## Rh(Me-amd)(CO)2 adsorbed on Rh(111) precovered with 23.5 B per nm², 1.57 nm² cell, Me-amd: N,N'-dimethylacetamidinate
rev-vdW-DF2 results
remark: the surface itself rearranges; an adsorbed state may be short-lived; the layer has a lower arrangement that the search missed; the search may have missed a lower arrangement of the layer
q_Bader(ads): -2.69 e
adsorption-induced work function change: -0.61 eV

## CH3CHOH adsorbed on Mo(110) precovered with 1.7 PhEt per nm², 1.75 nm² cell, PhEt: ethylbenzene
rev-vdW-DF2 results
remark: the search may have missed a lower arrangement of the layer
q_Bader(ads): -0.56 e
adsorption-induced work function change: -0.15 eV
highest-frequency harmonic mode of the adsorbate: 3529 cm⁻¹